Calculated properties

| crystal | symmetry | case | measured | method | remark | magnetic moment [μB per atom] |
|---|---|---|---|---|---|---|
| Mn₃Si | Pm3̄n | at p = 4 GPa | - | DFT (r2SCAN) | - | 1.22 |
| FeCuAs2O6 | R3 | - | - | hybrid DFT (HSE06) | doubtful | 0.30 |
| Cr3PtAu4 | P2/m | +2.4% uniaxial strain along [100], other dimensions held | - | DFT (r2SCAN) | - | 0.00 |
| L12 FePd3 | Pm-3m | spins ferromagnetic | FePd3 (Cu3Au type (L1_2), Pm-3m): saturation moment per atom = 0.975 μB | vdW-DF-cx | - | 1.07 |
| TiRhCoTl | I-4m2 | - | - | DFT (LDA) | - | 0.00 |
| HfCoPdIn | P4₂/mmc | - | - | DFT (LDA) | doubtful | 0.15 |
| PdCrS₄ | P2/m | - | - | vdW-DF-cx | - | 0.39 |
| Fe₂NiPb | P4/mmm | - | - | DFT (PBEsol) | - | 1.22 |